Palladium replacing boron in Mg$_3$BN$_3$ [No. 194] (substituted fraction x = 1/8) was studied in GGA-PBEsol, where its substitution energy equals 5.3 eV. Indium replacing aluminum in LaZnAl [No. 129] (substituted fraction x = 1/8) was studied in OFR2 (remark: doubtful: it includes the strain energy of another functional's geometry), where its substitution energy equals 0.1 eV. Within GGA-PBEsol, cobalt replacing chromium in A15 Cr$_3$Si (substituted fraction x = 1/24) is found to have a substitution energy of 0.7 eV. Lanthanum replacing scandium (7-fold site) in Sc$_4$Ir$_3$ [No. 166] (substituted fraction x = 1/16) was studied in GGA-PBEsol, where its substitution energy equals 1.2 eV. Within HSE06, tin replacing gallium in Y$_2$Zn$_4$GaAl$_3$ [No. 115] (substituted fraction x = 1/4) is found to have a substitution energy of 0.4 eV. Within SevenNet-l3i5 (machine-learned potential), potassium replacing lanthanum in LaYIn$_6$ [No. 123] (substituted fraction x = 1/4) is found to have a substitution energy of 2.0 eV. Germanium replacing aluminum in ScNiAl [No. 157] (substituted fraction x = 1/9) was studied in GGA-PBEsol, where its substitution energy equals -0.6 eV. Within GGA-PBEsol, niobium replacing tantalum (14-fold site) in Zr$_2$Ta$_3$Ge$_4$ [No. 14] (substituted fraction x = 1/12) is found to have a substitution energy of -0.2 eV. Germanium replacing platinum in CuAu-type NiPt (substituted fraction x = 1/16) was studied in PET-OMat-S (machine-learned potential), where its substitution energy equals -0.6 eV. Fe substituting for Pb in β-PbO2 [P42/mnm] (1 in 8) was studied in rSCAN (remark: doubtful: it includes the strain energy of another functional's geometry), where its substitution energy equals 0.2 eV. Within GGA-PBEsol, Pd substituting for Al (site 2 of 2) in D022 TiAl3 [I4/mmm] (1 in 27) is found to have a substitution energy of -0.2 eV. Copper replacing zinc (site 2 of 2) in Ti$_{12}$AgZn$_3$ [No. 123] (substituted fraction x = 1/6) was studied in SevenNet-l3i5 (machine-learned potential), where its substitution energy equals 0.5 eV.